First-principles data

tetragonal Ba2GaAl4Ge3 (P-4m2, tetragonal)
functional: r2SCAN
n(Ba 5p) per atom summed over filled states: 5.9
EF-referenced center of mass of the occupied Ba 5p partial DOS: -14.19 eV
n(Ga 4s) per atom summed over filled states: 1.2
EF-referenced center of mass of the occupied Ga 4s partial DOS: -6.29 eV
n(Ga 4p) per atom summed over filled states: 2.4
EF-referenced center of mass of the occupied Ga 4p partial DOS: -3.02 eV

SrMgGa3 (I-4m2)
functional: r2SCAN
unscreened intraband plasma energy: 4.50 eV
smallest eigenvalue of the unscreened plasma frequency tensor: 3.49 eV
lowest plasmon energy: 12.53 eV
fraction of incident sunlight absorbed by an opaque specimen: 42 %
VLT (10 nm film): 17 %
hyperbolic bandwidth: 0.00 eV

monoclinic Ti8IrSi2 (C2/m, monoclinic)
functional: r2SCAN
product of resistivity and electron mean free path along the least favourable axis: 26.8 ×10⁻¹⁶ Ω m²

orthorhombic AuIn4 (Ccce, orthorhombic)
functional: r2SCAN
remark: metallic, and in good metals electrons carry most of the heat
B/G: 4.28
compressional wave velocity: 2.78 km/s
shear-wave speed cs: 1.17 km/s
Debye-averaged speed of sound: 1.33 km/s
Debye temperature: 135 K
κL,min: 0.33 W m⁻¹ K⁻¹

monoclinic AgHfGeO5 (C2/c, monoclinic)
functional: r2SCAN
Néel temperature: 7.3 K
mean-field estimate of the ordering temperature: 22 K
Curie–Weiss θ: -19 K

W2C (P-31m)
functional: r2SCAN
plasma frequency ωp: 4.97 eV
RMS Fermi velocity: 4.66 ×10⁵ m/s
product of electrical resistivity ρ and carrier mean free path λ: 9.75 ×10⁻¹⁶ Ω m²
min. plasma freq.: 4.93 eV
largest intraband plasma frequency: 5.06 eV
resistivity–mean free path product along the best axis: 9.29 ×10⁻¹⁶ Ω m²

TmVO4 (I41/amd)
functional: r2SCAN
remark: 4f levels left out
E above hull: 0.0 meV/atom
mass density: 6.15 g/cc

cubic La7Zr (Fm-3m, cubic)
functional: r2SCAN
La 5d projected DOS at the Fermi level (states/eV per La atom): 1.20
La 4f projected DOS at the Fermi level (states/eV per La atom): 0.15
Zr 4d projected DOS at the Fermi level (states/eV per Zr atom): 2.18

orthorhombic scandium monosilicide (Pnma, orthorhombic)
functional: r2SCAN
cell volume per atom: 18.1 Å³ per atom

cubic NaGdCu6O8 (Pm-3, cubic)
functional: r2SCAN
VB1–VB2 splitting in the spin channel of the VBM: 0.00 eV

cubic Ag7Ge (Fm-3m, cubic)
functional: r2SCAN
reflectance at 450 nm: 77 %
reflectance at 550 nm: 81 %
reflectance at 633 nm: 84 %
reflectance at 650 nm: 84 %

orthorhombic La2Pd4Zn3 (Cmce, orthorhombic)
functional: r2SCAN
D(EF): 0.38 per eV per atom

monoclinic YAlSe3 (Pm, monoclinic)
functional: r²SCAN+rVV10
electron effective mass in a direction tilted 4 degrees from the perpendicular to the ab plane: 0.34 m0
effective mass of electrons along the crystallographic b axis: 0.46 m0
electron effective mass in a direction tilted 4 degrees from the a axis: 1.9 m0

monoclinic Ba3Ag4Al2 (C2/m, monoclinic)
functional: r2SCAN
dNN(Ag–Al): 2.63 Å
dNN(Ba–Ag): 3.37 Å

Cs3Ta2AsS11 (P21/c)
functional: r²SCAN+rVV10
n(S 3p) per atom summed over filled states: 4.5
centre of gravity of the occupied S 3p states with respect to the top of the valence band: -2.58 eV

C15H16N2O2 (P-1)
functional: r²SCAN+rVV10
dNN(H–N): 1.02 Å
dNN(C–H): 1.08 Å
dNN(C–O): 1.26 Å
dNN(C–N): 1.33 Å
nearest-neighbour spacing d(C–C): 1.37 Å